the reaction SiBr* + H* → HBr* + Si* on Si-terminated hexagonal MoSi2(10-11) | rev-vdW-DF2 | length of the breaking Si-Br bond in the transition state: 3.26 Å | dTS(Br-H), forming bond: 1.55 Å | magnitude of the TS imaginary frequency with the slab atoms held fixed: 42 cm^-1 | Q_ads^TS (Bader, net): -0.09 e | ΔZPE‡ (forward): -0.07 eV